Calculations on ordered SnSi0.5Ge2.5C [Cm] with r²SCAN yield a crystallographic density D_x of 5.528 g/cm³, a mean NN distance of 2.211 angstrom, a unit-cell parameter a of 12.52 angstrom, a unit cell dimension b of 3.777 angstrom, a cell parameter along the c axis of 9.469 angstrom and a β (conventional cell) of 118.8 degrees.
Calculations on Bi7Sb [R3m] with r²SCAN yield a crystallographic density D_x of 9.063 g/cm³, a mean NN distance of 3.031 angstrom, a unit-cell parameter a of 9.015 angstrom, a cell parameter along the c axis of 12.38 angstrom, a mean nearest-neighbour (NN) distance of bismuth for a coordination number of 6 of 3.341 angstrom and a mean nearest-neighbour (NN) distance of antimony for a coordination number of 6 of 3.342 angstrom.
Calculations on V2O3 [C2/m] with r²SCAN yield a crystallographic density D_x of 5.207 g/cm³, a mean NN distance of 1.897 angstrom, a unit-cell parameter a of 10.88 angstrom, a unit cell dimension b of 2.746 angstrom, a cell parameter along the c axis of 6.824 angstrom and a β (conventional cell) of 110.4 degrees. Measurements on V2O3 (karelianite, R-3c) find a density of 5.021 g/cm³.
With r2SCAN+D3(BJ), we obtain for VCu2Se2S2 [Cmm2] a crystallographic density D_x of 4.412 g/cm³, a mean NN distance of 2.227 angstrom, a unit-cell parameter a of 7.538 angstrom, a unit cell dimension b of 7.815 angstrom, a cell parameter along the c axis of 5.113 angstrom and a mean nearest-neighbour (NN) distance of sulfur for a coordination number of 3 of 2.221 angstrom.
With r²SCAN, we obtain for ordered PbSnSe0.5Te1.25S0.25 [C2/m] a crystallographic density D_x of 7.073 g/cm³, a mean NN distance of 3.095 angstrom, a unit-cell parameter a of 15.42 angstrom, a unit cell dimension b of 8.916 angstrom, a cell parameter along the c axis of 8.910 angstrom and a β (conventional cell) of 125.2 degrees.
Calculations on ordered AgFeRh4Al0.5Ga1.5 [I4/mmm] with PBEsol yield a crystallographic density D_x of 10.49 g/cm³, a mean NN distance of 2.585 angstrom, a unit-cell parameter a of 5.954 angstrom, a cell parameter along the c axis of 12.38 angstrom, a mean nearest-neighbour (NN) distance of aluminum for a coordination number of 8 of 2.558 angstrom and a mean nearest-neighbour (NN) distance of gallium for a coordination number of 8 of 2.633 angstrom.
Calculations on GaZnAg2Zr12 [Fm-3] with r²SCAN yield a crystallographic density D_x of 7.148 g/cm³, a mean NN distance of 2.837 angstrom, a unit-cell parameter a of 11.03 angstrom, a mean nearest-neighbour (NN) distance of gallium for a coordination number of 12 of 3.082 angstrom and a mean nearest-neighbour (NN) distance of zinc for a coordination number of 12 of 3.084 angstrom.
Calculations on CuCd2MgO4 [Cmmm] with r²SCAN yield a crystallographic density D_x of 6.643 g/cm³, a mean NN distance of 2.068 angstrom, a unit-cell parameter a of 6.142 angstrom, a unit cell dimension b of 10.03 angstrom, a cell parameter along the c axis of 3.058 angstrom and a mean nearest-neighbour (NN) distance of cadmium for a coordination number of 6 of 2.323 angstrom.
Calculations on ordered Ta0.75Nb0.25W [I4mm] with r²SCAN yield a crystallographic density D_x of 16.86 g/cm³, a mean NN distance of 2.772 angstrom, a unit-cell parameter a of 4.542 angstrom, a cell parameter along the c axis of 13.10 angstrom, a mean nearest-neighbour (NN) distance of niobium for a coordination number of 14 of 3.000 angstrom and a mean nearest-neighbour (NN) distance of tantalum for a coordination number of 14 of 2.999 angstrom.
With r²SCAN, we obtain for Y2LaCaC8 [Imma] a crystallographic density D_x of 4.136 g/cm³, a mean NN distance of 1.691 angstrom, a unit-cell parameter a of 5.356 angstrom, a unit cell dimension b of 5.359 angstrom, a cell parameter along the c axis of 25.34 angstrom and a mean nearest-neighbour (NN) distance of lanthanum for a coordination number of 10 of 2.732 angstrom.
Calculations on Al4AgCu3O8 [R-3m] with HSE06 yield a crystallographic density D_x of 5.425 g/cm³, a mean NN distance of 1.890 angstrom, a unit-cell parameter a of 5.725 angstrom, a cell parameter along the c axis of 17.29 angstrom, a mean nearest-neighbour (NN) distance of copper for a coordination number of 2 of 1.888 angstrom and a mean nearest-neighbour (NN) distance of silver for a coordination number of 2 of 2.022 angstrom.
With r²SCAN, we obtain for WZr2Si2 [P4/mbm] a crystallographic density D_x of 8.240 g/cm³, a mean NN distance of 2.562 angstrom, a unit-cell parameter a of 6.699 angstrom, a cell parameter along the c axis of 3.795 angstrom and a mean nearest-neighbour (NN) distance of zirconium for a coordination number of 6 of 2.751 angstrom.
Calculations on Al4Cu3Co5Mn4 [P-43m] with PBEsol yield a crystallographic density D_x of 7.236 g/cm³, a mean NN distance of 2.458 angstrom, a unit-cell parameter a of 5.714 angstrom, a mean nearest-neighbour (NN) distance of cobalt for a coordination number of 8 of 2.469 angstrom and a mean nearest-neighbour (NN) distance of copper for a coordination number of 8 of 2.483 angstrom.
With r²SCAN, we obtain for Ga3AlN2PSb [Imm2] a crystallographic density D_x of 5.107 g/cm³, a mean NN distance of 2.122 angstrom, a unit-cell parameter a of 7.098 angstrom, a unit cell dimension b of 7.311 angstrom, a cell parameter along the c axis of 10.45 angstrom and a mean nearest-neighbour (NN) distance of gallium for a coordination number of 2 of 2.077 angstrom.
Calculations on ordered Ba0.5Ca0.5Mg2Bi2 [Cmmm] with HSE06 yield a crystallographic density D_x of 5.940 g/cm³, a mean NN distance of 3.104 angstrom, a unit-cell parameter a of 6.456 angstrom, a unit cell dimension b of 14.93 angstrom, a cell parameter along the c axis of 6.441 angstrom and a mean nearest-neighbour (NN) distance of barium for a coordination number of 8 of 3.722 angstrom.
Calculations on Al3Ga3NP3As2 [Pm] with r²SCAN yield a crystallographic density D_x of 3.930 g/cm³, a mean NN distance of 2.241 angstrom, a unit-cell parameter a of 6.577 angstrom, a unit cell dimension b of 3.779 angstrom, a cell parameter along the c axis of 9.297 angstrom and a β (conventional cell) of 90.32 degrees.
Calculations on Al2ScTe4 [Imma] with r²SCAN yield a crystallographic density D_x of 4.920 g/cm³, a mean NN distance of 2.731 angstrom, a unit-cell parameter a of 8.292 angstrom, a unit cell dimension b of 8.307 angstrom, a cell parameter along the c axis of 11.94 angstrom and a mean nearest-neighbour (NN) distance of aluminum for a coordination number of 4 of 2.764 angstrom.
Calculations on HfZr2TiS4O4 [C2] with HSE06 yield a crystallographic density D_x of 4.596 g/cm³, a mean NN distance of 2.091 angstrom, a unit-cell parameter a of 7.131 angstrom, a unit cell dimension b of 11.75 angstrom, a β (conventional cell) of 96.90 degrees and a mean nearest-neighbour (NN) distance of oxygen for a coordination number of 3 of 2.174 angstrom.
Calculations on BiTiO4 [Cmcm] with r²SCAN yield a crystallographic density D_x of 6.702 g/cm³, a mean NN distance of 2.023 angstrom, a unit-cell parameter a of 3.782 angstrom, a unit cell dimension b of 15.21 angstrom, a cell parameter along the c axis of 5.529 angstrom and a mean nearest-neighbour (NN) distance of titanium for a coordination number of 6 of 1.966 angstrom.
Calculations on TlSO2F [P21/m] with HSE06 yield a crystallographic density D_x of 4.684 g/cm³, a mean NN distance of 1.817 angstrom, a unit-cell parameter a of 4.761 angstrom, a unit cell dimension b of 6.106 angstrom, a cell parameter along the c axis of 7.269 angstrom and a β (conventional cell) of 105.3 degrees.
With r²SCAN, we obtain for HfCa2O4 [Pbam] a crystallographic density D_x of 5.838 g/cm³, a unit-cell parameter a of 5.719 angstrom, a unit cell dimension b of 9.847 angstrom, a cell parameter along the c axis of 3.260 angstrom and a mean nearest-neighbour (NN) distance of hafnium for a coordination number of 6 of 2.101 angstrom.
Calculations on Ga3BiSb2Se6Te3 [P31m] with r2SCAN+D3(BJ) yield a crystallographic density D_x of 6.405 g/cm³, a mean NN distance of 2.748 angstrom, a unit-cell parameter a of 6.825 angstrom, a cell parameter along the c axis of 9.758 angstrom, a mean nearest-neighbour (NN) distance of antimony for a coordination number of 6 of 2.962 angstrom and a mean nearest-neighbour (NN) distance of bismuth for a coordination number of 6 of 2.996 angstrom.
Calculations on ordered Ba0.5Ca0.5O10 [I4/mmm] with r2SCAN+D3(BJ) yield a crystallographic density D_x of 2.474 g/cm³, a mean NN distance of 1.363 angstrom, a unit-cell parameter a of 8.161 angstrom, a cell parameter along the c axis of 10.02 angstrom, a mean nearest-neighbour (NN) distance of barium for a coordination number of 8 of 2.647 angstrom and a mean nearest-neighbour (NN) distance of calcium for a coordination number of 8 of 2.345 angstrom.
With HSE06, we obtain for PbSn3Cs4Br12 [I4/m] a crystallographic density D_x of 4.250 g/cm³, a mean NN distance of 3.113 angstrom, a unit-cell parameter a of 11.62 angstrom, a cell parameter along the c axis of 11.88 angstrom, a mean nearest-neighbour (NN) distance of lead for a coordination number of 6 of 2.996 angstrom and a mean nearest-neighbour (NN) distance of tin for a coordination number of 6 of 2.953 angstrom.
Calculations on Ag3YLa2Mg3 [Amm2] with r²SCAN yield a crystallographic density D_x of 5.563 g/cm³, a mean NN distance of 2.980 angstrom, a unit-cell parameter a of 4.316 angstrom, a unit cell dimension b of 13.61 angstrom, a cell parameter along the c axis of 7.755 angstrom and a mean nearest-neighbour (NN) distance of lanthanum for a coordination number of 11 of 3.404 angstrom.
With HSE06, we obtain for ordered Hf0.75Zr0.25MnRhGe [P-43m] a crystallographic density D_x of 11.12 g/cm³, a mean NN distance of 2.655 angstrom, a unit-cell parameter a of 6.138 angstrom, a mean nearest-neighbour (NN) distance of zirconium for a coordination number of 8 of 2.664 angstrom and a mean nearest-neighbour (NN) distance of hafnium for a coordination number of 8 of 2.656 angstrom.
Calculations on La3YBiSb3 [Amm2] with r²SCAN yield a crystallographic density D_x of 6.528 g/cm³, a mean NN distance of 3.214 angstrom, a unit-cell parameter a of 4.598 angstrom, a unit cell dimension b of 13.00 angstrom, a cell parameter along the c axis of 9.190 angstrom and a mean nearest-neighbour (NN) distance of antimony for a coordination number of 6 of 3.244 angstrom.
With r²SCAN, we obtain for InHg2AgSe2S2 [Fmm2] a crystallographic density D_x of 6.495 g/cm³, a mean NN distance of 2.551 angstrom, a unit-cell parameter a of 8.525 angstrom, a unit cell dimension b of 8.537 angstrom, a cell parameter along the c axis of 11.89 angstrom and a mean nearest-neighbour (NN) distance of sulfur for a coordination number of 4 of 2.553 angstrom.
With PBEsol, we obtain for GaAlZnSeTe3 [P1] a crystallographic density D_x of 5.232 g/cm³, a mean NN distance of 2.523 angstrom, a unit-cell parameter a of 5.849 angstrom, a unit cell dimension b of 5.855 angstrom, a cell parameter along the c axis of 7.074 angstrom and a mean nearest-neighbour (NN) distance of aluminum for a coordination number of 4 of 2.579 angstrom.
Calculations on InSbTe2S [Cm] with r2SCAN+D3(BJ) yield a crystallographic density D_x of 5.891 g/cm³, a mean NN distance of 2.748 angstrom, a unit-cell parameter a of 20.87 angstrom, a unit cell dimension b of 4.155 angstrom, a cell parameter along the c axis of 7.102 angstrom and a β (conventional cell) of 106.5 degrees.
Calculations on IrCo7Ge8 [R3] with r²SCAN yield a crystallographic density D_x of 9.919 g/cm³, a mean NN distance of 2.349 angstrom, a unit-cell parameter a of 6.553 angstrom, a cell parameter along the c axis of 16.01 angstrom, a mean nearest-neighbour (NN) distance of cobalt for a coordination number of 13 of 2.643 angstrom and a mean nearest-neighbour (NN) distance of iridium for a coordination number of 13 of 2.689 angstrom.
Calculations on Co8MnAl3Ga4 [Pm-3m] with r²SCAN yield a crystallographic density D_x of 8.018 g/cm³, a mean NN distance of 2.455 angstrom, a unit-cell parameter a of 5.683 angstrom, a mean nearest-neighbour (NN) distance of manganese for a coordination number of 8 of 2.472 angstrom and a mean nearest-neighbour (NN) distance of aluminum for a coordination number of 8 of 2.457 angstrom.